First-principles data

ScTi2N in Cmmm by linear response in r²SCAN => electron-phonon coupling constant λ (r2SCAN) 0.40
Heusler Ni2ZrGa in Fm-3m by linear response in r²SCAN => electron-phonon coupling constant λ (r2SCAN) 1.78 [expt.: electron–phonon coupling constant 0.551 (Heusler, by McMillan's formula, Coulomb constant set to 0.13)]